At the DD-PBE0 level, the N_O defect in amorphous InGaZnO4 (O site whose first coordination shell was Zn at 1.92, 1.95 and 2.22 Å plus In at 2.09 Å) (remark: a learned potential made the glass; not checked against measurements, and a related check on crystals missed; one site in one model) shows a reaction energy of filling the O vacancy (negative if favourable) (from ½N2, charge 0 when empty and -1 when filled, Fermi level at the conduction band minimum) of 0.41 eV and a reaction energy of filling the O vacancy (negative if favourable) (from ½N2, charge +2 when empty and -1 when filled, Fermi level at the conduction band minimum) of -0.80 eV.